Calculated properties

Q: What does ωB97M-V//r2SCAN+rVV10 give for EtOH adsorbed on Si(100)-(2×1), with one OH and one H on each dimer, and every OH on the same side of the row (coverage 0.85 per nm², intact) (remark: not checked against measurements)?
A: The adsorption energy (negative if bound) is -0.77 eV.

Q: What does r2SCAN+rVV10 give for EtSH adsorbed on bare bixbyite In2O3(111) (coverage 0.56 per nm², intact) (remark: not checked against measurements; at best metastable, as a reacted form is lower in r2SCAN+rVV10)?
A: The adsorption energy (negative if bound) is -1.06 eV.